beta-gallia (C2/m), native oxygen interstitial (O(i)), charge -2, atom: O with 4 Ga at 2.03 to 2.10 Å and 3 O at 2.38 to 2.41 Å, part of the defect by HSE06 ΔSCF on r²SCAN geometries (remark: such values missed their lab check) → O 1s core-level shift with respect to the site-averaged pristine bulk value -2.38 eV
clean Si-Co-Si trilayer-terminated CoSi2(111), O atom (bonded to C and Si) of intact adsorbed Si(OEt)4, coverage 0.91 per nm² by PBEsol ΔSCF on r²SCAN+rVV10 geometries (remark: not checked against measurements; the hole is probably overscreened in this small cell) → core-level O 1s binding-energy shift (relative to O bonded to C and Si in gaseous Si(OEt)4, after adding the adsorbate-free surface's work function) 0.06 eV